[DFT-r2SCAN] amorphous In-Ga mixed oxide with a molar In-to-Ga ratio of 1:2, 11 non-hydroxyl O atoms (those within 4 Å of the defect) at interstitial H (charge +1; as a hydroxyl; nearest metals Ga at 2.4 Å, In at 2.6 Å, In at 2.7 Å, In at 2.9 Å and Ga at 3.1 Å) (remark: not checked against measurements; a learned potential made the glass; without the cell's charged background, about 0.2 eV higher per unit of positive charge): mean O 1s binding energy shift in the initial-state approximation, relative to the same atoms without the defect = 0.10 eV
[DFT-r2SCAN] ruthenium (space group Fm-3m), [110] compression with full transverse and shear relaxation (remark: past the first instability in r2SCAN): compressive load per unit instantaneous area at 8% axial shortening = 56.8 GPa, compressive load per unit instantaneous area at 10% axial shortening = 75.3 GPa, compressive load per unit instantaneous area at 12% axial shortening = 94.5 GPa, compressive load per unit instantaneous area at 14% axial shortening = 112.9 GPa, compressive load per unit instantaneous area at 14.7% axial shortening = 114.5 GPa, compressive load per unit instantaneous area at 15.4% axial shortening = 113.7 GPa
[DFT-PBEsol] W diffusion in bulk Cu (remark: the same calculation in r2SCAN missed its lab check): Arrhenius activation energy for diffusion, including any point-defect formation term = 2.36 eV
[HSE06 on r2SCAN+rVV10 geometries] a free-standing (001) film of 6 cation layers cut from polar orthorhombic (Pca21) HfO2, polar axis c, with 2 H2O taken up on each face per 26 Å² cell, faces named by its polarization as cut (remark: not checked against measurements; the film left that phase as it relaxed, and what it became depends on the search; sensitive to the arrangement of H): vacuum level difference between the polar faces (positive minus negative) = -0.46 eV
[transition-state theory on RPBE//r2SCAN+rVV10] otherwise clean Ge(001)-2×1 at ε∥ = +1.5%, reaction SiH2Cl* → SiH2* + Cl* (decomposition of an adsorbed fragment; the group's Cl moves to a surface Ge atom that is three or more bonds from its site, and its Si atom bonds to a surface Ge atom that is two bonds from its site) at the two atoms of one dimer (Ge-SiH2Cl and Ge-Cl), 2.64 nm² supercell (remark: r2SCAN+rVV10 missed its lab check on barriers; a state with two lone dangling bonds may have a lower, spin-polarized form; may be too high, as neighbouring dimers tilt alike at a saddle): decadic logarithm of the kinetic constant for passing over the barrier, k in s⁻¹, at 300 °C = 1.8, decadic logarithm of the kinetic constant for passing over the barrier, k in s⁻¹, at 400 °C = 3.3, decadic logarithm of the kinetic constant for passing over the barrier, k in s⁻¹, at 500 °C = 4.4
[PBEsol ΔSCF on HSE06 geometries] a-HfO2/a-InGaZn4O7 stack, Hf atom (bonded to 6 O at 1.92 to 2.41 Å; 2.5 Å from the defect's centre; 0.6 Å into the amorphous HfO2 from the interface) at an O vacancy with added NH (charge +6; 1.6 Å into the amorphous InGaZn4O7 from the interface) in a stack (remark: atoms' shifts narrowly missed their lab check; one small model of the interface; includes a wider rearrangement of the stack; an unsure alignment; atoms move off their sites; the passivant doesn't stay bonded at the defect; the frozen core made Hf's shifts 21% too large in test molecules): Hf 4f core-level shift relative to the same atom in the defect-free structure = 0.34 eV, contribution of initial-state effects to the hafnium 4f XPS shift compared with the same atom without the defect = 0.30 eV, Hf 4f ΔBE, final-state part (with defect minus without, same atom) = 0.04 eV
[harmonic transition-state theory on rev-vdW-DF2] SiF3I* → SiF2I* + F* on the Mo/Si-terminated (110) surface of tetragonal MoSi2 (remark: this method missed its lab check on barriers; only an estimate, as no saddle converged): lg(k_fwd/s⁻¹) at 200 °C = 8.1, lg(k_fwd/s⁻¹) at 300 °C = 8.9, lg(k_fwd/s⁻¹) at 400 °C = 9.5, log₁₀(k_−1/s⁻¹), reverse step, per site with θ = 1 for each reacting adsorbate, T = 300 °C = 0.1, log₁₀ of the surface reaction probability per collision from the gas phase at 300 °C = -0.7
[r2SCAN+rVV10] bare GaN(10-10), etch step PF3(g) → F (on 1 Ga) + PF2 (on 1 Ga and 1 N), with the surface's Ga-N formed, and Ga-N parted (PF3 breaking its P-F bond), 0.99 nm² cell (remark: not checked against measurements; the path starts from an adduct; the saddle covers only a later part of the step): energy barrier from the adsorbed reactants to the transition state = 0.02 eV, E(TS) − E(separated reactants) = -0.77 eV, overall reaction barrier, taken as the greatest climb from any state to one after it = 0.02 eV
[harmonic transition-state theory on optB88-vdW//rev-vdW-DF2] dissociation of adsorbed H2O into adsorbed OH and H on Mo(110) with 1.7 preadsorbed ethylbenzene molecules per nm², 1.75 nm² cell, PhEt: ethylbenzene (remark: the same calculation in rev-vdW-DF2 missed its lab check on clean surfaces' barriers; the search may have missed a lower arrangement of the layer): lg(k_fwd/s⁻¹) at 200 °C = 8.9, lg(k_fwd/s⁻¹) at 300 °C = 9.5, lg(k_fwd/s⁻¹) at 400 °C = 10.0, log₁₀(k_−1/s⁻¹), reverse step, per site with θ = 1 for each reacting adsorbate, T = 300 °C = -2.6
[HSE06 on r2SCAN geometries] amorphous Ga-Zn mixed oxide with a molar Ga-to-Zn ratio of 5:1, Ga atom (bonded to 4 O; to 5 O without the defect; 3.37 Å from the defect) at an O vacancy with one H 2.9 Å away (charge -1; as H on metal; the missing O was bonded to 3 Ga; the metals nearest to the vacant site are Ga at 1.6 Å, Ga at 1.6 Å, Ga at 2.1 Å, Ga at 3.4 Å and Ga at 3.4 Å) (remark: such values missed their lab check; a learned potential made the glass; metals trap two of the electrons): gallium-71 quadrupolar coupling C_Q = 17.0 MHz
[DFT-HSE06] HfZrO4 (space group Pc), Sc on Hf's site next to a vacancy of O, an ordered alloy, in its lowest form at each charge (remark: not checked against measurements): lowest principal elastic dipole moment at charge -1 and EF = Ev (positive sign: defect expands the lattice) = -4.1 eV, intermediate principal double-force moment of the defect (elastic dipole, positive = expansive), charge -1, Fermi level at the top of the valence band = -3.0 eV, highest principal component of the elastic dipole tensor, P_max (charge state -1, Fermi level at the valence band maximum, positive for expansion of the host) = 2.0 eV
[DFT-r2SCAN] amorphous 3:1:2 indium-gallium-zinc oxide, In atom (bonded to 6 O; 3.87 Å from the defect) at interstitial H (charge -1; as H on metal; nearest metals Zn at 1.6 Å, Zn at 1.8 Å, Zn at 3.0 Å, Zn at 3.6 Å and Ga at 3.7 Å) (remark: not checked against measurements; a learned potential made the glass; usually not the lowest form at this charge; includes a lasting rearrangement of the glass; without the cell's charged background, about 0.2 eV higher per unit of positive charge; with the core hole its sign may differ): In 1s binding energy shift without final-state effects, relative to the In average in the defect-free film = 0.02 eV, initial-state ΔBE(In 1s) vs. the same atom without the defect = 0.31 eV
[HSE06 on r2SCAN geometries] amorphous InGaZnO4 (a-InGaZnO4), Zn atom (neighbours O at 1.96, 2.12 and 2.15 Å; H at 1.78 Å; nearest metal Zn at 2.51 Å; 1.56 Å from the defect) at an O vacancy holding one H (charge -1; as H on metal; the missing O was bonded to 1 Ga and 3 Zn; nearest metals Zn at 1.6 Å, Zn at 1.8 Å, Ga at 1.9 Å, Zn at 2.0 Å and In at 3.4 Å) (remark: such values missed their lab check; a learned potential made the glass; metals trap two of the electrons, and in HSE06 such forms are almost never as stable as charge +1): C_Q(⁶⁷Zn) = 7.9 MHz, quadrupolar asymmetry parameter ηQ = 0.62
[DFT (LDA)] polar orthorhombic (Pca21) ZrO2 with La on 12.5% of the cation sites and W on 6.25% of the cation sites, stress-free, one quasi-random Zr26La4W2O64 cell, single domain, axis 1 the long one and 3 along the polarization as counted from fluorite (remark: not checked against measurements): second-order elastic constant C44 = 62 GPa, second-order elastic constant C55 = 62 GPa, second-order elastic constant C66 = 92 GPa
[optB88-vdW//rev-vdW-DF2] CH3C(O)CHC(CH2)O elimination step Co(CH3C(O)CHC(CH2)O)(acac)2* ⟶ Co(acac)2* + CH3C(O)CHC(CH2)O* on a Co(0001) slab, acac: acetylacetonate (remark: the same calculation in rev-vdW-DF2 missed its lab check; close to its periodic image, so may depend on the cell's size; only an estimate, as no saddle converged): activation energy from the adsorbed reactant = 1.20 eV
[DFT-HSE06] tetragonal strontium titanate (space group I4/mcm), point defect Au(Ti), μ_tot(q = -2) = 1 μB, μ_tot(q = -3) = 0 μB (remark: one charge is never the lowest (negative U); depends on the cell's size; may include a distortion of the host itself; such energies were too low in their lab check): vertical defect-to-conduction-band transition energy, initial charge -3 = 2.60 eV, vertical photoluminescence energy for hole capture at charge -3 = 0.75 eV